DFT results

MnFeAl4 (space group P4/mmm, tetragonal) by HSE06 -> largest spin moment on one atom 1.534 μB
Rb2LiMoF6 (space group Fm-3m, cubic) by r²SCAN+D3(BJ) -> largest spin moment on one atom 1.967 μB
La2Cr2O3S2 (space group I4/mmm, tetragonal) by PBEsol (remark: not the ground state; doubtful: two programs disagree under PBEsol) -> largest spin moment on one atom 1.494 μB
FrOsF6 (space group R-3m, rhombohedral), +1% equibiaxial strain in (10-10) by r2SCAN -> largest spin moment on one atom 1.676 μB, energy relative to the unstrained cell 0.354 meV/atom, mean in-plane stress, positive in tension 0.296 GPa
rhombohedral BiFeO3 (space group R3c, rhombohedral), -3% biaxial (0001) strain at constant perpendicular cell length by r2SCAN -> largest spin moment on one atom 3.839 μB, energy relative to the unstrained cell 26.87 meV/atom, mean in-plane stress, positive in tension -12.50 GPa; vs measured: unstrained BiFeO3 (R3c): ordered moment 3.75 μB (for Fe)
VGaO3 (space group R-3, rhombohedral), lattice parameters set to VAlO3 values by MS-B86bl -> largest spin moment on one atom 1.833 μB
SrCoF6 (space group R-3m), +1.5% uniaxial strain along [1-100] by r2SCAN -> largest spin moment on one atom 3.471 μB, energy relative to the unstrained cell 0.484 meV/atom, uniaxial stress, positive in tension 0.747 GPa
stannite Ag2CoSnS4 by r²SCAN+rVV10 (remark: not the ground state) -> largest spin moment on one atom 2.366 μB
CrCdInF6 (space group P312) by DD-RSH-CAM -> largest spin moment on one atom 2.928 μB
stannite CuMn2InSe4 by LDA+U+SOC -> largest spin moment on one atom 4.503 μB, largest orbital moment on one atom, in size 0.007 μB
InFeB2O6 (space group R-3, rhombohedral) by PBEsol (remark: not the ground state) -> largest spin moment on one atom 3.975 μB
Mo2TiS3Se3 (space group R3), on the lattice of Zr2TiS3Se3 by r2SCAN -> largest spin moment on one atom 1.616 μB